Computed values

With r²SCAN+rVV10, we obtain for intermetallic Ba₄RhAu (No. 15) a total spin magnetization with SOC of 0.35 μB per formula unit.

Calculations on barium ruthenium iridium silicide (Ba₂RuIrSi₂) (No. 115) with r²SCAN+rVV10 yield a total spin magnetization with SOC of 0.77 μB per formula unit.

With r²SCAN+U+rVV10, we obtain for Mn5(TeO3)4Cl2 (P21/c) a total spin magnetization with SOC of 5.00 μB per formula unit.

Calculations on Ni3Sn(PO4)4 (Pm) with r²SCAN+U yield a total spin magnetization with SOC of 4.00 μB per formula unit.

With r²SCAN+rVV10, we obtain for intermetallic BaSrPtGa (No. 160) a total spin magnetization with SOC of 0.17 μB per formula unit.

With r²SCAN+rVV10, we obtain for tin iridium sulfide (SnIrS₄) (No. 12) a total spin magnetization with SOC of 0.00 μB per formula unit.